## HCHO* → HCO* + H* on acac-precovered Ru(0001) (2.5 acac/nm²), 1.59 nm² cell, acac: acetylacetonate
harmonic transition-state theory on optB88-vdW//rev-vdW-DF2 results
remark: the same calculation in rev-vdW-DF2 missed its lab check on clean surfaces' barriers; any barrier to entering the layer is left out
log10(sr) at 300 °C, with sr the reactive sticking coefficient without blocking by the layer: 0.0